Calculations on N incorporated on the O sublattice next to N incorporated on the O sublattice in baddeleyite (zirconia) (charge +1, spin 1/2, on the O site with 3 Zr at a mean 2.09 Å and the O site with 3 Zr at a mean 2.09 Å, about C1 symmetry, nucleus: Zr with 6 O at 2.04 to 2.30 Å and 1 N at 2.22 Å, 3.07 Å from the atom with the most spin) with PBEsol on HSE06 geometries (remark: the isotropic part is numerically unsure by about 3 MHz; the isotropic part lacks core polarization) yield an isotropic ⁹¹Zr HFCC of -53.5 MHz.